| compound | system | method | remark | intrinsic coercive field from the maximum slope of the switching path, forward [MV/cm] | intrinsic coercive field from max. dE/dP along the path, backward switching [MV/cm] |
|---|---|---|---|---|---|
| polar orthorhombic (Pca21) ZrO2 with Gd on 12.5% of the cation sites and compensating vacancies on 3.12% of the O sites | (001) film at +2% biaxial strain, one quasi-random Zr28Gd4O62 cell, uniform polarization reversal with the polar and spacer layers swapping roles | r2SCAN+rVV10 | this method missed its lab check; a more distorted form of the stress-free polar phase is lower; real films switch at far lower fields | 5.2 | 4.7 |
| polar orthorhombic (Pca21) HfO2 with Gd on 6.25% of the cation sites and compensating vacancies on 1.56% of the O sites | (111) film at -3% biaxial strain, one quasi-random Hf30Gd2O63 cell, uniform polarization reversal with oxygen crossing the cation planes, through Pbcm | DFT (PBEsol) | the same calculation in r2SCAN+rVV10 missed its lab check; real films switch at far lower fields | 15.1 | 15.6 |
| polar o-Hf0.5Zr0.5O2 with 3.12% of the cations replaced by Ba and 1.56% of the O sites left vacant as compensation | (111) film at -1% biaxial strain, one quasi-random Zr16Hf15BaO63 cell, uniform polarization reversal with oxygen crossing the cation planes, through Pbcm | DFT (PBEsol) | the same calculation in r2SCAN+rVV10 missed its lab check; real films switch at far lower fields | 18.4 | 17.1 |
| polar orthorhombic (Pca21) HfO2 with Sc on 6.25% of the cation sites and compensating vacancies on 1.56% of the O sites | (111) film at -3% biaxial strain, one quasi-random Hf30Sc2O63 cell, uniform polarization reversal with oxygen crossing the cation planes, through Pbcm | DFT (PBEsol) | the same calculation in r2SCAN+rVV10 missed its lab check; real films switch at far lower fields | 18.3 | 19.3 |
| wz-GaN:Zn,Si with 16.7% Zn and 16.7% Si as percentages of all cation sites | (0001) film at +2% biaxial strain, one quasi-random Ga32Zn8Si8N48 cell, uniform polarization reversal through the layered hexagonal structure | DFT-LDA | the same calculation in r2SCAN+rVV10 missed its lab check; real films switch at far lower fields | 39.4 | 39.4 |
| Pca2₁ ZrO2 with Mg on 3.12% and Mo on 3.12% of the cation sites | stress-free, one quasi-random Zr30MgMoO64 cell, uniform polarization reversal with the polar and spacer layers swapping roles | r2SCAN meta-GGA | the same calculation in r2SCAN+rVV10 missed its lab check; another path to the same state is lower; real films switch at far lower fields | 9.4 | 10.0 |
| wz-AlN:In,Y with 4.17% In and 4.17% Y as percentages of all cation sites | stress-free, one quasi-random Al44In2Y2N48 cell, uniform polarization reversal through the layered hexagonal structure | r2SCAN+rVV10 | this method missed its lab check; real films switch at far lower fields | 31.3 | 30.3 |
| polar orthorhombic (Pca21) HfO2 with Y on 6.25% of the cation sites and V on 6.25% of the cation sites | stress-free, one quasi-random Hf28Y2V2O64 cell, uniform polarization reversal with oxygen crossing the cation planes, through Pbcm | r2SCAN meta-GGA | the same calculation in r2SCAN+rVV10 missed its lab check; real films switch at far lower fields | 14.9 | 12.6 |
| wz-GaN:Mg,Hf with 8.33% Mg and 8.33% Hf as percentages of all cation sites | (0001) film at -2% biaxial strain, one quasi-random Ga40Mg4Hf4N48 cell, uniform polarization reversal through the layered hexagonal structure | r2SCAN meta-GGA | the same calculation in r2SCAN+rVV10 missed its lab check; real films switch at far lower fields | 42.4 | 42.3 |
| polar orthorhombic (Pca21) Hf0.5Zr0.5O2 with La on 6.25% of the cation sites and W on 3.12% of the cation sites | stress-free, one quasi-random Zr15Hf14La2WO64 cell, uniform polarization reversal with oxygen crossing the cation planes, through Pbcm | DFT-LDA | the same calculation in r2SCAN+rVV10 missed its lab check; real films switch at far lower fields | 16.7 | 16.3 |
| polar orthorhombic (Pca21) HfO2 with Al on 3.12% of the cation sites and H on 1.56% of the anion sites | stress-free, one quasi-random Hf31AlO63H cell, uniform polarization reversal with the polar and spacer layers swapping roles | r2SCAN meta-GGA | the same calculation in r2SCAN+rVV10 missed its lab check; another path to the same state is lower; real films switch at far lower fields | 16.4 | 13.6 |
| o-Hf0.5Zr0.5O2 (Pca2₁, polar) | (101) film at +2% biaxial strain, one quasi-random Hf16Zr16O64 cell, uniform polarization reversal with the polar and spacer layers swapping roles | r2SCAN meta-GGA | the same calculation in r2SCAN+rVV10 missed its lab check; another path to the same state is lower; real films switch at far lower fields | 13.4 | 12.7 |
| Be-doped wurtzite Zn0.67Mg0.33O with Be on 4.17% of cation sites | stress-free, one quasi-random Zn30Mg16Be2O48 cell, uniform polarization reversal through the layered hexagonal structure | DFT-LDA | the same calculation in r2SCAN+rVV10 missed its lab check; real films switch at far lower fields | 14.2 | 13.6 |
| Al,Gd-codoped polar orthorhombic (Pca2_1) HfO2 with Al on 6.25% and Gd on 6.25% of the cation sites and compensating vacancies on 3.12% of the O sites | stress-free, one quasi-random Hf28Al2Gd2O62 cell, uniform polarization reversal with oxygen crossing the cation planes, through Pbcm | r2SCAN meta-GGA | the same calculation in r2SCAN+rVV10 missed its lab check; the polar phase is strongly distorted; real films switch at far lower fields | 16.4 | 15.1 |
| wurtzite GaN with Ca on 8.33% of the cation sites and Ti on 8.33% of the cation sites | (0001) film at -2% biaxial strain, one quasi-random Ga40Ca4Ti4N48 cell, uniform polarization reversal through the layered hexagonal structure | DFT-LDA | the same calculation in r2SCAN+rVV10 missed its lab check; real films switch at far lower fields | 44.6 | 44.8 |
| Y-doped wurtzite Al0.67Sc0.33N with Y on 16.7% of cation sites | (0001) film at -3% biaxial strain, one quasi-random Al24Sc16Y8N48 cell, uniform polarization reversal through the layered hexagonal structure | DFT-LDA | the same calculation in r2SCAN+rVV10 missed its lab check; real films switch at far lower fields | 42.0 | 41.4 |
| Pca2₁ Hf0.5Zr0.5O2 with Y on 6.25% and W on 3.12% of the cation sites | stress-free, one quasi-random Zr15Hf14Y2WO64 cell, uniform polarization reversal with the polar and spacer layers swapping roles | r2SCAN+rVV10 | this method missed its lab check; real films switch at far lower fields | 10.7 | 10.6 |
| wurtzite BeO with Zn on 33.3% of the cation sites | stress-free, one quasi-random Be32Zn16O48 cell, uniform polarization reversal through the layered hexagonal structure | r2SCAN meta-GGA | the same calculation in r2SCAN+rVV10 missed its lab check; real films switch at far lower fields | 36.7 | 37.9 |
| Pca21 ZrO2 with S replacing 6.25% of the anions | stress-free, Zr32O60S4 cell, uniform polarization reversal with oxygen crossing the cation planes, through Pbcm | r2SCAN meta-GGA | the same calculation in r2SCAN+rVV10 missed its lab check; real films switch at far lower fields | 9.5 | 9.4 |
| polar o-HfO2 with 12.5% of the cations replaced by Sc and 3.12% of the O sites left vacant as compensation | (111) film at +2% biaxial strain, one quasi-random Hf28Sc4O62 cell, uniform polarization reversal through the tetragonal structure | DFT (PBEsol) | the same calculation in r2SCAN+rVV10 missed its lab check; the tetragonal structure is distorted; real films switch at far lower fields | 13.2 | 19.1 |
| polar orthorhombic (Pca21) ZrO2 with Ge on 3.12% of the cation sites and Ti on 3.12% of the cation sites | stress-free, one quasi-random Zr30GeTiO64 cell, uniform polarization reversal with the polar and spacer layers swapping roles | r2SCAN meta-GGA | the same calculation in r2SCAN+rVV10 missed its lab check; real films switch at far lower fields | 6.7 | 6.7 |
| Al,Sc-codoped polar orthorhombic (Pca2_1) Hf0.5Zr0.5O2 with Al on 3.12% and Sc on 3.12% of the cation sites and compensating vacancies on 1.56% of the O sites | stress-free, one quasi-random Hf15Zr15AlScO63 cell, uniform polarization reversal through the tetragonal structure | DFT (PBEsol) | the same calculation in r2SCAN+rVV10 missed its lab check; real films switch at far lower fields | 10.5 | 9.3 |
| Pca2₁ Hf0.5Zr0.5O2 with La on 6.25% and Ta on 6.25% of the cation sites | (001) film at 0% biaxial strain, one quasi-random Hf14Zr14La2Ta2O64 cell, uniform polarization reversal with the polar and spacer layers swapping roles | DFT (PBEsol) | the same calculation in r2SCAN+rVV10 missed its lab check; real films switch at far lower fields | 9.8 | 9.7 |
| wz-GaN:Ca,Si with 8.33% Ca and 8.33% Si as percentages of all cation sites | (0001) film at 0% biaxial strain, one quasi-random Ga40Ca4Si4N48 cell, uniform polarization reversal through the layered hexagonal structure | r2SCAN+rVV10 | this method missed its lab check; real films switch at far lower fields | 42.7 | 41.5 |